SevenNet-l3i5 (machine-learned potential) gives PtAl3 [P6_3/mmc] a ΔHf of -0.62 eV per atom.
hybrid DFT (HSE06) gives Al5Zn [Pmma] a ΔHf of 0.06 eV per atom.
SevenNet-0 (machine-learned potential) gives Ba4Ge3O10 [I4/mmm] a ΔHf of -2.21 eV per atom.
RPA@PBEsol predicts that TaVB4 [Pmma] (remark: doubtful: it includes the strain energy of another functional's geometry) has a ΔHf of -0.68 eV per atom.
SevenNet-0 (machine-learned potential) gives Ba2SiS4 [Ama2] a ΔHf of -1.62 eV per atom.
SevenNet-0 (machine-learned potential) predicts that BaSrAg2PSb [Imm2] has a ΔHf of -0.75 eV per atom.
r2SCAN+D3(BJ) gives InSeF [C2/m] a ΔHf of -1.60 eV per atom.
SOGGA predicts that MgAg2SnS4 [P-42m] has a ΔHf of -0.50 eV per atom.
DFT (r2SCAN) gives TaMo2 [P6_3/mmc] a ΔHf of 0.07 eV per atom.
SG4 predicts that Pt7Cu [Fm-3m] has a ΔHf of -0.08 eV per atom.
r2SCAN+D3(BJ) predicts that SnPt4S3Se7 [P3m1] has a ΔHf of -0.44 eV per atom.
optB86b-vdW predicts that NiBeZn2S4 [I-42m] (remark: doubtful: it includes the strain energy of another functional's geometry) has a ΔHf of -0.76 eV per atom.
rMS-RPBEl gives Ta4CrMn3 [P4/mmm] (remark: doubtful: it includes the strain energy of another functional's geometry) a ΔHf of -0.21 eV per atom.
BEEF-vdW gives Co8Pd3 [C2/m] (remark: doubtful: it includes the strain energy of another functional's geometry) a ΔHf of 0.11 eV per atom.
MACE-MPA-0 (machine-learned potential) gives CoPtNi6Si8 [Pm] a ΔHf of -0.53 eV per atom.
PET-OMat-S (machine-learned potential) gives Y2GaAl [P4/mmm] a ΔHf of -0.51 eV per atom.
DFT (r2SCAN) predicts that Ni2Co2PtAl5 [C2/m] (remark: doubtful: it includes the strain energy of another functional's geometry) has a ΔHf of -0.68 eV per atom.
DFT (r2SCAN) predicts that MgV2O6 [P-31m] has a ΔHf of -2.62 eV per atom. Experiment gives MgV2O6 (C2/m) a formation enthalpy of -526.19 kcal/mol (298 K).
MACE-MPA-0 (machine-learned potential) gives HfCoPdIn [P-43m] a ΔHf of -0.47 eV per atom.
DFT (PBEsol) predicts that Sc2Rh4TlAl [P4/mmm] has a ΔHf of -0.84 eV per atom.
AM05 predicts that MgZn2Se3 [I-4m2] (remark: doubtful: it includes the strain energy of another functional's geometry) has a ΔHf of -0.85 eV per atom.
DFT (r2SCAN) predicts that Li2InBiCl6 [R-3] has a ΔHf of -1.47 eV per atom.
DFT (PBEsol) gives GaBiO [R-3m] a ΔHf of -0.81 eV per atom.
rVV10 predicts that VTiMoS6 [P3m1] has a ΔHf of -1.07 eV per atom.